[r²SCAN] olivine-type disodium tetrafluoroberyllate: √⟨u²⟩ per Cartesian component for Na at 0 K = 0.066 angstrom, √⟨u²⟩ per Cartesian component for Be at 0 K = 0.063 angstrom, √⟨u²⟩ per Cartesian component for F at 0 K = 0.066 angstrom
[HSE06 with spin–orbit coupling] Sr2In2O5 (C2/m), electron carriers: thermopower at room temperature for a doping level of 1e+18 cm⁻³ = -337 μV/K, thermopower at room temperature for a doping level of 1e+19 cm⁻³ = -155 μV/K, thermopower at room temperature for a doping level of 1e+20 cm⁻³ = -43 μV/K
[r²SCAN] BaCuO2 (barium cuprate) (Cmcm): √⟨u²⟩ per Cartesian component for Ba at 298 K = 0.102 angstrom, √⟨u²⟩ per Cartesian component for Cu at 298 K = 0.085 angstrom, √⟨u²⟩ per Cartesian component for O at 298 K = 0.099 angstrom
[r²SCAN] LiSrGaN2 (C2/m): √⟨u²⟩ per Cartesian component for Li at 298 K = 0.107 angstrom, √⟨u²⟩ per Cartesian component for Sr at 298 K = 0.089 angstrom, √⟨u²⟩ per Cartesian component for Ga at 298 K = 0.067 angstrom, √⟨u²⟩ per Cartesian component for N at 298 K = 0.080 angstrom
[HSE06 with spin–orbit coupling] KNa2BN2 (I4/mmm), electron carriers: peak relaxation-time-normalized power factor at room temperature = 2.8 ×10¹⁰ W/(m K² s), peak relaxation-time-normalized power factor at 600 K = 7.8 ×10¹⁰ W/(m K² s), peak relaxation-time-normalized power factor at 900 K = 14 ×10¹⁰ W/(m K² s)
[r²SCAN with spin–orbit coupling] MgHgSe2 (Cm) (remark: The undoped crystal's own electrons and holes change the coefficient by 10 μV/K or more up to 10¹⁸ per cm³ at 900 K, and the second set's often at heavier doping and lower temperature too. Those values hang on the gap, and on giving electrons and holes the same relaxation time. r2SCAN usually makes a gap too narrow. HSE06 gives these bands a gap of 1.43 eV): undoped thermopower at 600 K with ∇T along the direction of best electrical conduction = -485 μV/K, undoped thermopower at 900 K with ∇T along the direction of best electrical conduction = -340 μV/K, Seebeck coefficient α without doping (second most conductive axis, T = 600 K) = -718 μV/K, Seebeck coefficient α without doping (second most conductive axis, T = 900 K) = -497 μV/K, undoped Seebeck coefficient along the third-best conducting direction at 600 K = -742 μV/K, undoped Seebeck coefficient along the third-best conducting direction at 900 K = -484 μV/K
[r²SCAN+U] Mg2FeO4 (Cmmm), T/K = 600: median phonon group velocity (heat-carrying modes, κ_max direction) = 3.9 km s⁻¹, median τph (heat carriers, highest-κ direction) = 1.8 ps
[r²SCAN with spin–orbit coupling] SrLu2O4 (Pnma), electrons: thermopower at 600 K for a doping level of 1e+18 cm⁻³ = -548 μV/K, thermopower at 600 K for a doping level of 1e+19 cm⁻³ = -351 μV/K, thermopower at 600 K for a doping level of 1e+20 cm⁻³ = -167 μV/K, thermopower at 600 K for a doping level of 1e+21 cm⁻³ = -44 μV/K
[r²SCAN+rVV10] MoSeS (molybdenum sulfoselenide) (P-6m2), T/K = 300: phonon thermal conductivity along the a axis = 70 W m-1 K-1, b-axis lattice thermal conductivity = 70 W m-1 K-1, κL,c = 1.6 W m-1 K-1
[r²SCAN] half-Heusler NbCoGe, T/K = 300: size of cubic forces relative to harmonic forces in per cent for classical thermal motion = 11, percent 4-phonon contribution to τ⁻¹ of heat-carrying phonons = 4, percentage contribution of tunneling to thermal conductivity = 0.00
[r²SCAN+U] SrNi2(PO4)2 (P-1), at 600 K: frequency at 50% cumulative lattice thermal conductivity for 100 nm grains = 64 cm-1, frequency at 90% cumulative lattice thermal conductivity for 100 nm grains = 284 cm-1
[r²SCAN] NiAuF (Pmn21): rms displacement of Ni along the a axis at 298 K = 0.098 angstrom, b-axis RMS displacement of Ni at 298 K = 0.083 angstrom, √⟨u_c²⟩ of Ni at 298 K = 0.097 angstrom, rms displacement of Au along the a axis at 298 K = 0.087 angstrom, b-axis RMS displacement of Au at 298 K = 0.099 angstrom, √⟨u_c²⟩ of Au at 298 K = 0.093 angstrom
[r²SCAN] Cu2InGaS4 (I-42m): average phonon frequency of the Cu atoms = 113 cm-1, average phonon frequency of the In atoms = 124 cm-1, average phonon frequency of the Ga atoms = 179 cm-1, average phonon frequency of the S atoms = 274 cm-1
[r²SCAN] La2MgNbO6 (P21/c): phonon cut-off frequency ν_max = 687 cm-1, average phonon frequency ⟨ω⟩ = 310 cm-1, Debye temperature θD from the average phonon frequency = 595 K, largest gap in the phonon spectrum = 43 cm-1, E_ZPE = 57.7 meV atom⁻¹, specific heat capacity at constant volume cV (T = 298 K) = 0.412 J/(g K)
[r²SCAN with spin–orbit coupling] CsMgAsO4·6H2O (F-43m), holes (remark: The holes are so heavy that they may hop rather than move in bands, which the calculation assumes): thermopower at room temperature for a doping level of 1e+18 cm⁻³ = 779 μV/K, thermopower at room temperature for a doping level of 1e+19 cm⁻³ = 580 μV/K, thermopower at room temperature for a doping level of 1e+20 cm⁻³ = 382 μV/K, thermopower at room temperature for a doping level of 1e+21 cm⁻³ = 186 μV/K
[r²SCAN] BaMg2(PO4)2 (R-3): highest polar LO phonon frequency = 1172 cm-1